bulk NiCl2 (R-3m), etch reaction NiCl2(s) + pyridine(g) → NiCl2(py)(g) (py = pyridine) by ωB97M-V//r2SCAN+rVV10 (remark: only r2SCAN+rVV10 has a lab check's verdict) → overall reaction energy per atom removed 1.17 eV
periodic bulk crystal of HfF4 (C2/c), etch reaction HfF4(s) + 3 H2(g) → HfH3F(g) + 3 HF(g) by RPBE//r2SCAN+rVV10 (remark: only r2SCAN+rVV10 has a lab check's verdict) → overall reaction energy per atom removed 6.97 eV
α-AlF3(01-12) with one added AlF3 unit, reaction Al* + 3 F* + 3 SiBr4(g) → AlBr3(g) + 3 SiFBr3(g) at the added Al atom (originally bonded to 5 F), 1.92 nm² cell by r2SCAN+rVV10 (remark: this method missed its lab check on which materials etch) → overall reaction energy per atom removed 2.53 eV
beta-ZrF4 (-111), reaction Zr* + 4 F* + 2 PMe3(g) → Zr vacancy + ZrF4(PMe3)2(g) at a top Zr atom (originally bonded to 6 F), 1.80 nm² cell by r2SCAN+rVV10 (remark: not checked against measurements) → overall reaction energy per atom removed 1.08 eV
(010)-oriented YF3 surface, reaction Y* + 3 F* + SiH4(g) → Y vacancy + YHF2(g) + SiH3F(g) at a top Y atom (originally bonded to 8 F), 1.66 nm² cell by rev-vdW-DF2//r2SCAN+rVV10 (remark: r2SCAN+rVV10 missed its lab check on which materials etch) → overall reaction energy per atom removed 6.86 eV
six-coordinated surface site of ScF3(100), reaction Sc* + 3 F* + SiCl4(g) → Sc vacancy + ScF2Cl(g) + SiFCl3(g) at a top Sc atom (originally bonded to 6 F), 1.62 nm² cell by HSE06-D3(BJ)//r2SCAN+rVV10 (remark: r2SCAN+rVV10 missed its lab check on which materials etch; includes a rearrangement of the surface; the vacancy's form may be peculiar to r2SCAN+rVV10) → overall reaction energy per atom removed 4.69 eV
CoCl2(10-14) with one added CoCl2 unit, reaction Co* + 2 Cl* + 2 pyridine(g) → CoCl2(py)2(g) (py = pyridine) at the added Co atom (originally bonded to 4 Cl), 1.49 nm² cell by rev-vdW-DF2//r2SCAN+rVV10 (remark: not checked against measurements) → overall reaction energy per atom removed -1.19 eV
fluorinated α-Al2O3(0001), with 15.3 F per nm², reaction Al* + 3 F* + 3 C2H6(g) → Al vacancy + Al(C2H5)3(g) + 3 HF(g) at a top Al atom (originally bonded to 3 O and 3 F), 1.37 nm² cell by RPBE//r2SCAN+rVV10 (remark: r2SCAN+rVV10 missed its lab check on which materials etch) → overall reaction energy per atom removed 8.44 eV
F-terminated wurtzite ZnO(10-10) with 11.9 F/nm², reaction Zn* + 2 F* + 2 CH3SH(g) → Zn vacancy + Zn(SCH3)2(g) + 2 HF(g) at a top Zn atom (originally bonded to 4 F and 1 O), 1.34 nm² cell by ωB97M-V//r2SCAN+rVV10 (remark: r2SCAN+rVV10 missed its lab check on which materials etch; the surface is metastable, as it has a lower form) → overall reaction energy per atom removed 2.31 eV
fluorinated In2O3(111) surface of the bixbyite phase at a F coverage of 3.4 nm⁻², reaction In* + 3 F* + H2(g) → In vacancy + InHF2(g) + HF(g) at a top In atom (originally bonded to 3 O and 3 F), 1.78 nm² cell by RPBE//r2SCAN+rVV10 (remark: r2SCAN+rVV10 missed its lab check on which materials etch) → overall reaction energy per atom removed 3.91 eV
HfF4 in the amorphous phase, reaction Hf* + 4 F* + 2 HBr(g) → Hf vacancy + HfF2Br2(g) + 2 HF(g) at a top Hf atom (originally bonded to 6 F), 1.39 nm² cell by rev-vdW-DF2//r2SCAN+rVV10 (remark: r2SCAN+rVV10 missed its lab check on which materials etch; one site of one small amorphous model) → overall reaction energy per atom removed 2.67 eV
fluorinated β-Ga2O3(010), with 11.6 F per nm², reaction Ga* + 3 F* + Zn(C2H5)2(g) → Ga vacancy + GaF2(C2H5)(g) + ZnF(C2H5)(g) at a top Ga atom (originally bonded to 3 F and 2 O), 1.37 nm² cell by RPBE//r2SCAN+rVV10 (remark: r2SCAN+rVV10 missed its lab check on which materials etch; the surface is metastable, as it has a lower form) → overall reaction energy per atom removed 1.48 eV